Calculated properties

- InSCl in P3m1: CHGNet 0.3.0+D3(BJ) (machine-learned potential) (remark: doubtful: it relaxed to a cell whose proportions differ from the given one's by over 8%) volume 27.6 Å³/atom